Calculated properties

compound & symmetry & case & theory & remark & ω_max(Γ) [cm⁻¹] \\
\hline
HfRuRhGa & No. 216 & - & N12 & without LO-TO splitting & 205 \\
LiLuPtSn & F-43m & - & HSE06 & without LO-TO splitting & 336 \\
K₂TlTaSe₄ & No. 121 & - & r²SCAN+D3(BJ)-ATM & without LO-TO splitting & 273 \\
LiCuSc2Se4 & I-42m & - & PBEsol & without LO-TO splitting & 324 \\
CaMgO₂ & No. 59 & - & r2SCAN & without LO-TO splitting & 547 \\
SrGaN & No. 129 & uniaxial strain ε = -1% along [100] & HSE06 & without LO-TO splitting & 719 \\
HfPd₂Ag & No. 123 & - & HSE06 & without LO-TO splitting & 185 \\
Pt2Te2SeS & Pm & - & PBEsol & doubtful: it relaxed to a cell whose proportions differ from the given one's by over 8%; without LO-TO splitting & 262 \\
InGeSbSe₄ & No. 160 & +6.75% [11-20]/[0001] shear strain & rVV10 & without LO-TO splitting & 200 \\
SrCaY₂Au₄Zn₄ & No. 12 & ε_biax = +1.2% in the (001) plane & MACE-MPA-0 (machine-learned potential) & without LO-TO splitting & 158 \\
InGa₂AlSb₄ & No. 111 & - & r2SCAN & without LO-TO splitting & 310 \\
Al₂GeSe & No. 122 & ε_biax = +1% in the (001) plane & PBEsol & without LO-TO splitting & 380 \\
VTe₂ & No. 164 & - & vdW-DF2 & without LO-TO splitting & 217 \\
ZrTi3Mo6Cr2 & R3m & - & PBEsol & without LO-TO splitting & 372 \\
Cs₂NaAlF₆ & No. 225 & - & PBEsol & without LO-TO splitting & 531 \\
ScZn2 & P6/mmm & -3% biaxial strain in the (0001) plane & HSE06 & without LO-TO splitting & 247 \\
SrCa3Ag6Al2 & R3m & - & PBEsol & without LO-TO splitting & 240 \\
Cs₂AuAs & No. 63 & - & PBEsol & without LO-TO splitting & 206 \\
Hg₃GeO₄ & No. 1 & - & optPBE-vdW & without LO-TO splitting & 724 \\
HfNb₂Mo₃ & No. 38 & - & PET-MAD-S 1.6 (machine-learned potential) & without LO-TO splitting & 223 \\
TiS & P-6m2 & +2.25% shear strain between [1-100] and [0001] & LDA & without LO-TO splitting & 405 \\
TaCu2 & P6/mmm & - & PBEsol & without LO-TO splitting & 260 \\
ScIn₃O₆ & No. 187 & - & SevenNet-l3i5 (machine-learned potential) & without LO-TO splitting & 600 \\
Ca₂ZnO₂Br₂ & No. 12 & - & HSE06 & without LO-TO splitting & 669 \\